Calculated properties

DD-r2SCANH gives MnS6F2 (space group C2/m) (ferromagnetic) a largest local magnetic moment (spin contribution) of 4.621 Bohr magnetons.
PBE0-1/3 gives RbCrSe2O8 (space group P-3) (spins up-up-down) a largest local magnetic moment (spin contribution) of 2.855 Bohr magnetons and a relative energy (ferromagnetic start = 0) of -0.855 meV per Cr atom.